Formula	Theory	Valence band step from the substrate to the film [eV]	Conduction band step from the substrate to the film [eV]
monoclinic ZrO2(110) on a rhombohedral LiNbO3(11-20) substrate	r2SCAN+rVV10 with HSE06 band edges	0.418	0.584
tetragonal CsN3(100) on a tetragonal TeO2(110) substrate	r2SCAN+rVV10 with HSE06 band edges	0.0146	1.29